Calculated properties

LiAu4Al (C2/m); r²SCAN; energy of formation -0.4 eV/atom
Rb2HgBr (Cmcm); r2SCAN+rVV10; resistivity times mean free path along worst axis 391 ×10⁻¹⁶ Ω m²